Simulation summary

Y4CSe [P2/m]
functional: DFT (r2SCAN)
ρ × λ (worst axis): 77.4 ×10⁻¹⁶ Ω m²

C6HN2OS4 [Fdd2]
functional: r2SCAN+rVV10
ρ × λ (worst axis): 331 ×10⁻¹⁶ Ω m²
transport spin polarization: 100 %

NiSi (nickel monosilicide) [Pmmn]
functional: DFT (r2SCAN)
ρ × λ (worst axis): 16.1 ×10⁻¹⁶ Ω m²

Mg (magnesium) [I4/mmm]
functional: DFT (r2SCAN)
ρ × λ (worst axis): 9.78 ×10⁻¹⁶ Ω m²

Y5Sb4S [I4/m]
functional: r2SCAN+rVV10
ρ × λ (worst axis): 36.9 ×10⁻¹⁶ Ω m²

intermetallic ZrTa2W [P4/mmm]
functional: DFT (r2SCAN)
ρ × λ (worst axis): 11.2 ×10⁻¹⁶ Ω m²

scandium palladium telluride Sc2Pd9Te [P4/mmm]
functional: DFT (r2SCAN)
ρ × λ (worst axis): 36.0 ×10⁻¹⁶ Ω m²

Ca3Ni6As5 [Pmmn]
functional: DFT (r2SCAN)
ρ × λ (worst axis): 32.3 ×10⁻¹⁶ Ω m²

Zr3AuIn2 [P4/mmm]
functional: DFT (r2SCAN)
ρ × λ (worst axis): 19.5 ×10⁻¹⁶ Ω m²

intermetallic MoRh2Pt [Amm2]
functional: DFT (r2SCAN)
ρ × λ (worst axis): 14.5 ×10⁻¹⁶ Ω m²

intermetallic Mg2Ni3Sn [P63/mmc]
functional: DFT (r2SCAN)
ρ × λ (worst axis): 22.1 ×10⁻¹⁶ Ω m²

intermetallic CrPd9Ga2 [P4/mmm]
functional: DFT (r2SCAN)
ρ × λ (worst axis): 19.2 ×10⁻¹⁶ Ω m²

barium silver indium oxide Ba4AgInO [Cmcm]
functional: DFT (r2SCAN)
ρ × λ (worst axis): 65.8 ×10⁻¹⁶ Ω m²
transport spin polarization: 2 %

silver tin selenide Ag2SnSe2 [R-3m]
functional: DFT (r2SCAN)
ρ × λ (worst axis): 126 ×10⁻¹⁶ Ω m²

manganese selenide Mn5Se8 [P-3m1]
functional: DFT (r2SCAN)
ρ × λ (worst axis): 40.5 ×10⁻¹⁶ Ω m²
transport spin polarization: 100 %

silver vanadium sulfide AgVS2 [P63/mmc]
functional: DFT (r2SCAN)
ρ × λ (worst axis): 945 ×10⁻¹⁶ Ω m²

intermetallic Mg5Hf [P4/mmm]
functional: DFT (r2SCAN)
ρ × λ (worst axis): 23.4 ×10⁻¹⁶ Ω m²

Ni3Pt2Zn4 [C2/m]
functional: DFT (r2SCAN)
ρ × λ (worst axis): 13.2 ×10⁻¹⁶ Ω m²

platinum copper boride Pt8Cu3B2 [C2/m]
functional: DFT (r2SCAN)
ρ × λ (worst axis): 16.3 ×10⁻¹⁶ Ω m²

Ca3Si2N2 [P21/m]
functional: DFT (r2SCAN)
ρ × λ (worst axis): 796 ×10⁻¹⁶ Ω m²

intermetallic PtCu2 [I41/amd]
functional: DFT (r2SCAN)
ρ × λ (worst axis): 16.3 ×10⁻¹⁶ Ω m²

intermetallic CaLaNi2Al4 [Amm2]
functional: DFT (r2SCAN)
ρ × λ (worst axis): 19.9 ×10⁻¹⁶ Ω m²

intermetallic SrCa4Ga2 [P21/m]
functional: DFT (r2SCAN)
ρ × λ (worst axis): 112 ×10⁻¹⁶ Ω m²
transport spin polarization: 27 %

intermetallic La2Cu3Ga4Sn [P-4m2]
functional: DFT (r2SCAN)
ρ × λ (worst axis): 30.9 ×10⁻¹⁶ Ω m²

intermetallic ScFe2Ga [Pmma]
functional: DFT (r2SCAN)
ρ × λ (worst axis): 19.8 ×10⁻¹⁶ Ω m²
transport spin polarization: 55 %

intermetallic Nb6Pd5Au [Immm]
functional: DFT (r2SCAN)
ρ × λ (worst axis): 9.77 ×10⁻¹⁶ Ω m²

hafnium tantalum silicide Hf2TaSi2 [P4/mbm]
functional: DFT (r2SCAN)
ρ × λ (worst axis): 21.0 ×10⁻¹⁶ Ω m²

magnesium platinum antimonide Mg4Pt5Sb4 [R3m]
functional: DFT (r2SCAN)
ρ × λ (worst axis): 31.6 ×10⁻¹⁶ Ω m²

EuTc2O8 [P-3m1]
functional: r2SCAN+rVV10
ρ × λ (worst axis): 404 ×10⁻¹⁶ Ω m²
transport spin polarization: 100 %

intermetallic HfTaGa [Fmmm]
functional: DFT (r2SCAN)
ρ × λ (worst axis): 35.1 ×10⁻¹⁶ Ω m²

calcium iron rhodium germanide CaFeRhGe2 [I-4m2]
functional: DFT (r2SCAN)
ρ × λ (worst axis): 47.9 ×10⁻¹⁶ Ω m²

intermetallic Sr2Au5Ga2 [P4/mmm]
functional: DFT (r2SCAN)
ρ × λ (worst axis): 19.6 ×10⁻¹⁶ Ω m²